compound	symmetry	case	functional	remark	specific surface energy [J/m²]
HfPt2O6	P-31m	(11-20) surface, 10.4 Å film	DFT (r2SCAN)	-	2.0
PdPtAs₄(001)	P2₁/c	12.0 Å film	optB88-vdW	doubtful: it includes the strain energy of another functional's geometry	1.1